adsorbate-free Mo (110) facet, surface Mo atom (bonded to 10 Mo, and to Cl and Si of the adsorbate; 0.1 Å above the adsorbate-free surface's top heavy atom) beside intact adsorbed SiH2Cl2, 0.89 nm⁻² coverage / r2SCAN on r2SCAN+rVV10 geometries (remark: at best metastable, as a reacted form is lower) / Bader charge of Mo (ground state): 0.22 e / Bader charge of Mo (with the core hole, counting its charge): -0.23 e